First-principles data

Compound  Symmetry  Functional  Remark  Magnetization M [μB/atom]
TmMn6Sn6  P6/mmm, no. 191  r²SCAN  4f moments left out  0.00